Calculated properties

We ran r²SCAN on three-coordinate P bonded to three C atoms in place of a dangling-bond Si near the boundary between SiO2 and the ±(0001) faces of 4H-SiC (depth 0.8 Å in the 4H-SiC, SiO2 on Si-face (0001), interface 1) (remark: one site in one model; one charge is only metastable; the same calculation in HSE06 missed its lab check) and found that its (+2/+1) charge transition level above the VBM of 4H-SiC is -0.37 eV.